Computed values

A (11-20) film of CaSi2 (about 10 Å thick, with La for the outermost Ca) was studied in GGA-PBE, where its mean nearest-neighbour (NN) spacing equals 2.622 Å, its height difference Δz between the highest and lowest atoms equals 8.176 Å and its nearest-neighbour distance from a substitution site to the rest of the slab equals 3.154 Å.

Within BLYP, the orthorhombic ordered Hf<sub>0.5</sub>Zr<sub>0.5</sub>O<sub>2</sub>(100) surface (space group Pmmn) (3.5 Å film) is found to have a valence band maximum below the vacuum level of 5.61 eV.

An ultrathin sheet of monoclinic In<sub>3</sub>Ga<sub>3</sub>Se<sub>5</sub>Te (space group Cm) (2 layers) was studied in r2SCAN+D3(BJ), where its mean nearest-neighbour (NN) spacing equals 2.522 Å, its height difference Δz between the highest and lowest atoms equals 13.66 Å and its average interlayer spacing equals 8.360 Å.

Within PW91, the L11 NiCu(10-10) surface (5.0 Å film) is found to have a calculated VBM–CBM gap of 0.00 eV.